DFT results

Within r2SCAN+rVV10, AgCd2InSe4 (I-42m) is found to have a shortest In–Se bond length of 2.59 Å, a shortest Ag–Se bond length of 2.64 Å and a shortest Cd–Se bond length of 2.64 Å.